1. stack of Al2O3 on GaN(0001), interface 1, between Ga-face (0001) GaN and Al2O3: HISS (remark: one small model of the interface; the same calculation in HSE06 missed its lab check) VBO (VBM of GaN minus VBM of amorphous Al2O3) 0.66 eV, conduction band offset (CBO) of amorphous Al2O3 relative to GaN, positive if the amorphous Al2O3 CBM is higher 1.79 eV
2. monolayer of HfSe2 atop a polar Ga2Se3 monolayer isostructural with α-In2Se3, 1×1 on 1×1, polar layer lattice-matched by strain and polarized toward HfSe2, contact on its tetrahedral side: rev-vdW-DF2 with spin-orbit coupling (remark: not checked against measurements; rough, as the gap is nearly or fully closed) Ev(HfSe2) − Ev(polar layer) -0.305 eV, top of the HfSe2 valence band referred to the vacuum level under the polar layer -6.309 eV, CBO (HfSe2 CBM minus polar-layer CBM) -1.009 eV, conduction band minimum of HfSe2 relative to the vacuum level below the polar layer -6.010 eV
3. stack of SiO2 on Si(001) (model 2), at interface 2: HISS (remark: one small model of the interface; the same calculation in HSE06 missed its lab check) height of the Si valence band maximum above that of amorphous SiO2 4.25 eV, conduction band offset, EC(a-SiO2) − EC(Si) 2.88 eV
4. stack of Al2O3 on In0.5Ga0.5As(110), interface 1, the upper (110) face of In0.5Ga0.5As against Al2O3: HISS (remark: one small model of the interface; the alloy is an ordered stand-in; the same calculation in HSE06 missed its lab check) VBO (VBM of In0.5Ga0.5As minus VBM of amorphous Al2O3) 4.70 eV, conduction band offset (CBO) of amorphous Al2O3 relative to In0.5Ga0.5As, positive if the amorphous Al2O3 CBM is higher 0.97 eV
5. stack of Al2O3 on Ga-terminated GaAs(001), interface 2, the lower cation-terminated (001) face of GaAs against Al2O3: r2SCAN (remark: one small model of the interface; the same calculation in HSE06 missed its lab check) VBO (VBM of GaAs minus VBM of amorphous Al2O3) 2.15 eV, conduction band offset (CBO) of amorphous Al2O3 relative to GaAs, positive if the amorphous Al2O3 CBM is higher 1.37 eV
6. monolayer of SnS2 atop a polar Ga2S3 monolayer isostructural with α-In2Se3, 1×1 on 1×1, polar layer lattice-matched by strain and polarized toward SnS2, contact on its tetrahedral side: HSE06 on r2SCAN+rVV10 geometries (remark: not checked against measurements) Ev(SnS2) − Ev(polar layer) -1.387 eV, top of the SnS2 valence band referred to the vacuum level under the polar layer -8.993 eV, CBO (SnS2 CBM minus polar-layer CBM) -1.668 eV, conduction band minimum of SnS2 relative to the vacuum level below the polar layer -6.514 eV
7. amorphous HfO2/amorphous InGa3Zn2O8 heterostructure, at interface 2: HSE06 (remark: one small model of the interface; this method missed its lab check) valence band offset, VBM of amorphous InGa3Zn2O8 minus VBM of amorphous HfO2 -0.06 eV, CB offset for electrons in a-InGa3Zn2O8 at the a-HfO2 barrier, EC(a-HfO2) − EC(a-InGa3Zn2O8) 2.76 eV
8. stack of pseudomorphic Ge on Si(001), at interface 1: HISS (remark: the same calculation in HSE06 missed its lab check) valence band offset (VBM of Ge less that of Si) 1.03 eV
9. stack of nitrided SiO2 on the polar faces of 4H-SiC, interface 2, the C face, (000-1), of 4H-SiC against nitrided SiO2: HSE06 (remark: one small model of the interface; this method missed its lab check) valence band offset (VBM of 4H-SiC less that of amorphous SiO2) 2.27 eV, conduction band offset (CBM of amorphous SiO2 less that of 4H-SiC) 2.07 eV
10. amorphous Al2O3/amorphous InGaZnO4 heterostructure, at interface 1: HISS (remark: one small model of the interface; the same calculation in HSE06 missed its lab check) valence band offset, VBM of amorphous InGaZnO4 minus VBM of amorphous Al2O3 -0.32 eV, CB offset for electrons in a-InGaZnO4 at the a-Al2O3 barrier, EC(a-Al2O3) − EC(a-InGaZnO4) 3.28 eV
11. stack of Si3N4 on GaN(1-100), at interface 1: HSE06 (remark: one small model of the interface; this method missed its lab check) VBO (VBM of GaN minus VBM of amorphous Si3N4) -0.68 eV, conduction band offset (CBO) of amorphous Si3N4 relative to GaN, positive if the amorphous Si3N4 CBM is higher 1.91 eV
12. stack of amorphous SiO2 on β-Ga2O3(-201), at interface 1: TASK (remark: one small model of the interface; the same calculation in HSE06 missed its lab check) valence band offset (VBM of β-Ga2O3 less that of amorphous SiO2) 0.96 eV, conduction band offset (CBM of amorphous SiO2 less that of β-Ga2O3) 3.32 eV